Computed values

Within DFT (PBEsol), the (11-20) surface of CdZnNCl (R3m) (6.9 Å film) is found to have a calculated smallest valence-to-conduction band gap at the same k-point of 1.153 eV.
Within DFT (PBE), F substituting for O in delafossite LaCuO2 (R-3m) (1 in 16) is found to have an a of 3.897 Å, a cell length c of 16.86 Å, an average distance from the dopant site to its nearest neighbor of 1.909 Å and a ΔV$_{atom}$/V$_{atom}$ of 0.604 %.
A (001) thin film of Cu (thickness ~11 Å, Au replacing the outermost Cu atoms) was studied in DFT (PBEsol), where its vacuum work function equals 5.16 eV.
The (010) surface of HfZr2MoC4 (Cm) (6.5 Å film) was studied in DFT (PBE), where its calculated energy band gap equals 0.00 eV.
a chalcopyrite MgSiP$_2$(110) slab (d$_{slab}$ = 4.1 Å) was studied in HSE06@PBE, where its ionisation energy equals 6.03 eV.
Neutral $\mathrm{v_{Al}}$ (site 5 of 6) in TiTa$_2$NbAl$_{12}$ (Pmmm) (32-atom host supercell, chemical potentials taken from the elemental phases) was studied in SCAN (remark: doubtful: it includes the strain energy of another functional's geometry), where its defect formation enthalpy ΔH$_f$ equals 2.54 eV.
a TiNbC$_2$(110) slab (P4/mmm) (d$_{slab}$ = 8.8 Å) was studied in DFT (PBEsol), where its vacuum work function equals 3.92 eV.
a t-ZrO$_2$(100) slab (d$_{slab}$ = 9.0 Å) was studied in DFT (PBEsol), where its electron affinity χ equals 2.13 eV. Experimentally, ZrO2 (phase not stated) has an electron affinity of 2.07 eV.
Within r2SCAN meta-GGA, neutral $\mathrm{v_{In}}$ (site 1 of 6) in In$_3$As$_2$Sb (P1) (24-atom supercell) is found to have an average nearest-neighbor outward relaxation at the defect site of -0.630 Å and a maximum host-atom displacement of 2.247 Å.
Nb$_4$CN (P2$_1$/m) was studied in DFT-LDA, where its density of states within about 0.4 eV of the Fermi energy equals 0.446 states/eV per atom.
$\mathrm{Nb_{Mo}}$ in MoSiC$_2$ (P6$_3$mc) (12.5% Nb doping) was studied in DFT-LDA, where its a equals 3.083 Å, its cell length c equals 11.01 Å, its average distance from the dopant site to its 4 nearest neighbors equals 2.079 Å and its ΔV$_{atom}$/V$_{atom}$ equals 0.708 %.
Within PBE+D3, a 2D form of ordered MgI$_{1.25}$Br$_{0.75}$ (Cm) (2-layer) is found to have an electron affinity χ of 2.70 eV.
Within revPBE, a (001) thin film of NiB (thickness ~9 Å, Al replacing the outermost B atoms) is found to have a density of states within about 0.2 eV of the Fermi energy of 0.431 states/eV per atom.
Within vdW-DF-C09, $\mathrm{Co_{Pt}}$ in ZrPtGe (F$\bar{4}$3m) (1 out of 8) is found to have a calculated largest E$_g$ near the Fermi energy of 1.125 eV and a calculated HOMO-LUMO gap of 0.000 eV.
P substituting for Se in K2Se (I4/mmm) (under +1.5% of biaxial strain in the (001) plane, 1 in 8) was studied in BLYP+D3(BJ), where its total spin magnetic moment of the cell equals 1 μ_B and its maximum local spin moment equals 0.741 μ_B.
RuPt (C2/m) was studied in DFT-LDA, where its density of states within about 0.4 eV of the Fermi energy equals 1.299 states/eV per atom.